DFT results

compound; symmetry; case; functional; remark; result
orthorhombic Hf0.5Zr0.5O2(100)/amorphous SiO2 stack; -; "Hf atom (bonded to 6 O at 2.02 to 2.16 Å; 2.3 Å from the defect's centre; 6.5 Å into the orthorhombic Hf0.5Zr0.5O2 from the interface) at an O vacancy (charge +2; 5.9 Å into the orthorhombic Hf0.5Zr0.5O2 from the interface) in a stack"; HSE06 ΔSCF; "atoms' shifts narrowly missed their lab check; one small model of the interface; the alloy is an ordered stand-in; the frozen core made Hf's shifts 21% too large in test molecules"; Hf 4f binding-energy shift relative to the defect-free orthorhombic Hf0.5Zr0.5O2 mean line 0.36 eV
gaseous Nb(O)Et3⁺; -; doublet, rearranged, cation of: triethyloxoniobium; ωB97X-D3(BJ); -; "Hirshfeld charge on Nb 0.82 e; Hirshfeld charge on O -0.33 e; Hirshfeld spin on Nb 0.14; Hirshfeld spin on O 0.00"
RuO2; P42/mnm; Cl trapped at a vacancy of O, Cl next to 3 Ru and 5 O, including the vacancy's formation, Cl taken from HCl with release of H2, removed O referred to the pure element; r²SCAN+rVV10 on rescaled r²SCAN geometries; "not checked against measurements; run without spin, though r2SCAN would give the crystal moments"; "dissolution energy neglecting zero-point vibrations 3.67 eV; ZPE-corrected solution energy (ZPE from r2SCAN) 3.69 eV"
baddeleyite-type HfO2; -; In atom occupying a Hf lattice site next to a Ta atom occupying a Hf lattice site (In(Hf)–Ta(Hf)), charge +1, spin 1/2, about C1 symmetry, nucleus: Ta with 7 O at 1.93 to 2.25 Å, part of the defect, 3.71 Å from the atom with the most spin; PBEsol on HSE06 geometries; -; ∫(ρ↑ − ρ↓) dV over the atom's Voronoi cell -0.003 electrons
Mo3Si; Pm-3n, #223; P interstitial (P(i)), under 1 bar each of PH3 and H2, if no compound forms; RPBE on rescaled r²SCAN geometries; not checked against measurements; "log10 of the phosphorus solubility (atoms per host atom) at 100 °C -67.6; log10 of the phosphorus solubility (atoms per host atom) at 400 °C -36.9; log10 of the phosphorus solubility (atoms per host atom) at 800 °C -22.5"
amorphous oxide of In and Zn in the atomic ratio 1:1; -; "In atom (with a share of the trapped electrons; neighbours O at 2.08, 2.09 and 2.10 Å; nearest metal Zn at 2.60 Å; 1.22 Å from the defect) at an O vacancy (charge 0; the missing O was bonded to 1 In and 2 Zn; nearest metals In at 1.2 Å, Zn at 1.8 Å, Zn at 1.8 Å, In at 3.4 Å and Zn at 3.5 Å)"; r²SCAN; "such values missed their lab check, which had only other elements; a learned potential made the glass"; "¹¹⁵In quadrupole coupling C_Q (eQV_zz/h) 88 MHz; EFG asymmetry parameter η 0.45"
loss of a C atom from CH3C(C)CH* to the Al/Co-terminated CoAl(110) surface, leaving CH3CCH* + C*; -; -; r²SCAN+rVV10//rev-vdW-DF2; "not checked against measurements; the slab's lower magnetic state isn't used"; ΔE_rxn (species adsorbed separately) -0.96 eV
bond scission in Ta(CH3)(NH)Cl2* to give Ta(CH3)Cl2* and NH* on the N-terminated ε-TaN(10-11) slab; -; -; harmonic transition-state theory on r²SCAN+rVV10//rev-vdW-DF2; "the same calculation in rev-vdW-DF2 missed its lab check on barriers; the saddle has no imaginary mode on a rigid slab; the barrier may be far too high, as the path may not begin at the reactant's lowest pose"; "log10 k_fwd (s⁻¹) at 200 °C 4.1; log10 k_fwd (s⁻¹) at 300 °C 5.5; log10 k_fwd (s⁻¹) at 400 °C 6.5; log10 of the reverse rate constant in s⁻¹ at 300 °C, per site at unit coverages 5.1"
Pd(111) with 1.0 Br/nm² on the terrace; -; etch step *Pd + *Br → PdBr(g) (the Pd is an adatom, and takes Br from the terrace), 1.05 nm² cell; rev-vdW-DF2//r²SCAN+rVV10; "not checked against measurements; a higher saddle may lie on the way; its electronic state is in doubt; the open-shell product is less sure"; overall barrier including desorption (largest rise from any state to a later one) 3.33 eV
reaction Ru(hfac)2(CO)2(g) + Si2H6(g) → Ru(s) + 2 SiH3OC(CF3)(CHC(CF3)(O))(g) + 2 CO(g); -; hfac: hexafluoroacetylacetonate; RPBE//rev-vdW-DF2; this method missed its lab check, putting depositions too far uphill; "reaction energy from total electronic energies 1.22 eV; Gibbs free energy change at 200 °C for gaseous reactants and products each at 1 bar -0.63 eV; Gibbs free energy change at 300 °C for gaseous reactants and products each at 1 bar -1.00 eV; Gibbs free energy change at 400 °C for gaseous reactants and products each at 1 bar -1.36 eV"
cubic GaAs; -; Sn atom occupying a Ga lattice site next to a Ga vacancy (Sn(Ga)–V(Ga)), net spin 2 μB at charge 0 and 1 μB at charge -1; HISS; "the carrier changes its orbital on the way; such barriers missed their lab check, and real ones can be far lower"; "Marcus activation energy for electron capture by the defect in charge state 0 0.96 eV; hole capture barrier from Marcus theory (initial charge state -1) 0.04 eV"
an extra Mg atom in amorphous Nb2O5; -; charge +2, mean over cells; r²SCAN; a learned potential made the glass; "Bader charge of Mg at the highest-energy point of the migration path 1.77 e; net spin moment at the transition state of migration 0.0 μB; shortest interatomic distance to Mg at the migration transition state 1.94 Å; strain energy of the glass at the transition state of migration 1.92 eV"
dissociation step *CH3OH → *CH3 + *OH on Cl/Mo(321) with 7.2 Cl atoms per nm² already on the surface; -; 1.11 nm² cell; rev-vdW-DF2; "this method missed its lab check on clean surfaces' barriers; any barrier to entering the layer is left out"; transition-state energy referenced to the vapor-phase reactant 0.00 eV
pristine AlN (10-10) facet; -; "F atom (bonded to Al of the surface; one of 2 alike) of reacted XeF2 (split into Xe (on Al) and 2 × F (on Al)), coverage 1.08 per nm²"; PBEsol ΔSCF on r²SCAN+rVV10 geometries; "not checked against measurements; other products may be lower"; F 1s BE shift (reference: F attached to Xe in XeF2 vapor) -2.47 eV
TiB2; P6/mmm, No. 191; zinc at the boron position; optB86b-vdW on r²SCAN geometries; "not checked against measurements; may not be converged with the cell's size"; solution energy of Zn relative to bulk Zn and bulk B 4.11 eV
the aqueous cleavage of the Zn-O bond of Zn(OH)(H2O)2-OSn(OH)3 (a cluster model of an oxide of In, Ga, Zn or Sn, such as IGZO or ITO) by HCl; -; 3 further explicit waters, etchant at 1 mol/L, its parts already together, a path on which the metal first binds the new group; ωB97M-V/SMD//B3LYP-D4; "this method missed its lab check; the metal has fewer neighbors than in many solids, so may react far more easily than its film; the metal may hold too few waters; ωB97M-V's barriers on metals are below measured ones; forms with a further bridge, which can be much lower, were left out"; "ΔG‡ at 25 °C (maximum rise in G from the reactants or any prior minimum) 30.1 kJ/mol; log10 of the reaction rate per bond in 1/s from the Eyring equation at 25 °C with the preassociated etchant complex at 1 M 7.5"
amorphous InGaZnO_x (In/Ga/Zn molar ratio 1/1/4); -; "O atom (bonded to 1 Ga and 3 Zn; 3.67 Å from the defect) at an O vacancy with one H 4.2 Å away (charge -1; as H on metal; the missing O was bonded to 1 In and 3 Zn; the metals nearest to the vacant site are Ga at 1.5 Å, In at 1.8 Å, Zn at 2.5 Å, Zn at 2.6 Å and Zn at 3.3 Å)"; r²SCAN; "not checked against measurements; a learned potential made the glass; metals trap two of the electrons, and in HSE06 such forms are almost never as stable as charge +1; without the cell's charged background, about 0.2 eV higher per unit of positive charge; with the core hole its sign may differ"; "O 1s binding energy shift in the initial-state approximation, relative to the O mean in the pristine film -0.84 eV; ΔE_B(O 1s, initial state) with respect to the same site in the defect-free cell -0.45 eV"
amorphous InGaZnO_x (In/Ga/Zn molar ratio 2/1/2); -; Zn atom (bonded to 4 O at 1.91 to 2.00 Å) (the higher in coupling of 2 such), defect-free, quenched sample 5; r²SCAN; "such values missed their lab check; a learned potential made the glass"; "⁶⁷Zn NQCC (C_Q) -18.3 MHz; EFG asymmetry parameter η 0.89"
the gas-phase dissociation BMe2(dmae) → BMe2 + dmae; -; dmae: 2-dimethylaminoethoxo; ωB97M-V//ωB97X-D3(BJ); not checked against measurements; BDE(0 K) 5.97 eV
interstitial O at the coincidence heterointerface joining Si-terminated NiSi2(111) to N-terminated TiN(111); -; one solute atom per 0.88 nm², matched at 7:12 surface cells, rotated by 10.9°, TiN strained by -2.8% and -2.8%; PBEsol; "the same calculation in r2SCAN missed its lab check; an idealized interface, with no sites tried inside the TiN; the fracture surfaces are metastable; the conductor would break within itself first"; ΔW_sep per solute atom (Rice-Wang), solute on the NiSi2 fracture surface, negative for embrittlement -0.98 eV
polar Pca2₁ phase of HfO2 with 18.8 cat.% Ho and compensating vacancies on 4.69% of O sites; -; stress-free, one quasi-random Hf26Ho6O61 cell; PBEsol; the polar phase is strongly distorted; "mean static k value at fixed strain 27.4; ε_a at fixed strain (static, long axis) 22.3; static dielectric constant along b at fixed strain 25.6; clamped static relative permittivity along the polar axis c 34.3"
amorphous InGaZnO_x (In/Ga/Zn molar ratio 1/2/1); -; O atom (neighbours Ga at 1.82 Å (which has 4 O), Ga at 1.85 Å (4 O), Zn at 1.97 Å (4 O)), defect-free, quenched sample 5; HSE06 ΔSCF on r²SCAN geometries; "not checked against measurements; a learned potential made the glass"; O 1s binding energy relative to the average for oxygen in the defect-free film 0.01 eV
α-cristobalite SiO2(101) with 4.9 single silanols per nm²; -; one impact of a neutral 50 eV Ar atom, incident along the normal, aimed at a point 0.1 Å from the highest Si atom, on a line that passes 0.87 Å from O at the top and 1.68 Å from H 0.1 Å above the top, slab at 0 K, depths below the host's highest atom, negative above it; r²SCAN molecular dynamics; one trajectory, not a mean; "kinetic energy of the substrate at t = 27.4 fs 21.94 eV; kinetic energy of the substrate at t = 37 fs 25.70 eV; kinetic energy of the substrate at t = 65.1 fs 17.82 eV; kinetic energy of the substrate at t = 91.9 fs 15.69 eV; kinetic energy of the substrate at t = 133.4 fs 12.97 eV; kinetic energy of the substrate at t = 161 fs 10.63 eV"
Lu-substituted wurtzite GaN (33.3% cation-site substitution); -; (0001) film at +1% biaxial strain, one quasi-random Ga32Lu16N48 cell, uniform polarization reversal through the layered hexagonal structure; r²SCAN; "the same calculation in r2SCAN+rVV10 missed its lab check; real films switch at far lower fields"; "intrinsic E_c from the steepest slope of the path (forward) 25.2 MV/cm; homogeneous-switching coercive field from the path's steepest slope, backward 25.2 MV/cm"